Computed values

B2GP-PLYP-D3(BJ)//ωB97X-D3(BJ) run on ionizing collision of an electron with a free SiH₂Br molecule producing SiHBr + H⁺ + 2e (remark: not checked against measurements) finished: minimum energy thermochemically required for the reaction at 0 K = 16.07 eV
r²SCAN (VASP) run on indium antimonide (F-43m), germanium replacing indium at the intrinsic stacking fault on the (111) plane, charge +1, relative to its site in the bulk on the polar fault's lower-energy side (remark: not checked against measurements; uncertain by about 0.005 eV from the potential step across the fault) finished: site energy ΔE in a hexagonal (h) stacking environment, 0.5 Å from the centre of the planar defect towards the cation-terminated face = 0.013 eV, relative defect energy ΔE at a hexagonal (h) site 3.3 Å from the fault mid-plane towards the anion-polar face = 0.024 eV, E_seg (cubic stacking, 4.3 Å from the fault midplane toward the cation face) = 0.006 eV, E_site (cubic stacking, 7.1 Å from the fault midplane toward the anion face) = 0.013 eV
RPBE on rescaled rev-vdW-DF2 geometries run on Cl in place of one Ti atom in the top plane of the Si/Ti-terminated C54-TiSi2(131) surface, axes a < b < c, Cl relaxes off the site (remark: the same calculation in rev-vdW-DF2 missed its lab check on pure metals; metastable, as the impurity lies lower away from the site) finished: energy to replace one titanium atom with chlorine, referred to gaseous HCl less half a molecule of H₂ and to solid titanium = 0.92 eV
PBEsol on r²SCAN+rVV10 geometries run on rutile phase of TiO₂, (001) film strained 50% of the way to the lattice of SnO2, space group I-4, the ideal rutile cell's axes a ≤ b (remark: this method missed its lab check; its symmetry isn't settled) finished: electronic contribution to the permittivity along a = 6.94, relative permittivity at optical frequencies for E ∥ b = 6.94, clamped-ion dielectric constant in the c direction = 8.70